[r2SCAN with HSE06 band edges] K₂ZrSi₃O₉ (P6₃/m, hexagonal), oxygen vacancy, lattice site 6h, frac. coords 0.48 0.39 0.25, in the growth limit where the defect forms most readily: energy of formation for net charge +2 with the electron chemical potential at the VBM = -4.96 eV, energy of formation for net charge +1 with the electron chemical potential at the VBM = -1.72 eV, energy of formation for net charge 0 with the electron chemical potential at the VBM = 1.16 eV, energy of formation for net charge -1 with the electron chemical potential at the VBM = 7.71 eV, energy of formation for net charge -2 with the electron chemical potential at the VBM = 14.56 eV